1. orthorhombic PtAgCuNi in Pmmm, constrained to the PtAgCuAl lattice: r2SCAN meta-GGA calculated band gap 0.00 eV
2. MoTe₂, freestanding sheet, biaxial in-plane strain ε = +4%: LAK energy relative to the unstrained cell 34.26 meV/atom, mean in-plane stress, positive in tension 3.464 N/m
3. orthorhombic AgLi₃Se₂ in Cmme: DFT (PBEsol) volume 25.0 Å³/atom
4. Se in C2/m: DFT (PBE) mean Fermi velocity 5.762 10⁵ m/s
5. L12 MgAg₃: PBE+SOC (remark: doubtful: it includes the strain energy of another functional's geometry) energy of formation -0.17 eV/atom
6. orthorhombic Sn₂TiTaO₆ in Pmm2: r2SCAN meta-GGA lattice constant a 3.975 Å, lattice constant b 8.023 Å, lattice constant c 4.114 Å, density 7.115 g/cm³, mean distance to the nearest neighbour 1.991 Å, shortest distance from Ta to its first shell of neighbours 1.845 Å
7. orthorhombic InCu₃O₂ in Pmma: MACE-MPA-0 (machine-learned potential) (remark: without LO-TO splitting) top optical phonon 576 cm-1
8. MnFeCo3Ni3 in P-4m2, +3.6% biaxial strain in the (001) plane: SCAN density of states within about 0.2 eV of the Fermi level 0.671 states/eV per atom, spin polarisation near the Fermi level -56.49 %, largest spin moment on one atom 3.511 μB
9. tetragonal Ti₂CuNiAl₈ in P4/mmm: DFT (PBEsol) density of states within about 0.4 eV of the Fermi level 0.785 states/eV per atom, spin polarisation near the Fermi level -4.93 %, largest spin moment on one atom 0.197 μB
10. rhombohedral Ge₅Si₉ in R3m, uniaxial strain ∥ [0001]: +1.5%: DFT-LDA mean electron mass 0.26 m_e
11. rhombohedral HgZnSSe in R3m, +2% equibiaxial strain in (0001), other strain components zero: DFT (PBEsol) mean distance to the nearest neighbour 2.460 Å, shortest distance from Zn to its first shell of neighbours 2.325 Å, longest distance from Zn to its first shell of neighbours 2.503 Å
12. trigonal HfSi₃C₄ in P3m1, pressurized to 15 GPa: DFT (PBE) volume 11.0 Å³/atom